First-principles data

tetragonal aluminium tantalate in I4_1md / GW (G0W0@HSE06) / calculated bandgap energy: 4.9 eV
tetragonal W5Mo3 in P4/mmm / PBEsol / calculated bandgap energy: 0.0 eV